DFT results

Formula, Symmetry, Functional, net magnetic moment μ [μ_B/atom]
Tl3LaS3, R-3, r2SCAN+rVV10, 0.00
orthorhombic yttrium oxycarbonate, "Cmcm, no. 63", r²SCAN, 0.00
Ruddlesden-Popper barium orthostannate, -, HSE, 0.00
TlSe-type thallium indium diselenide, -, r²SCAN, 0.00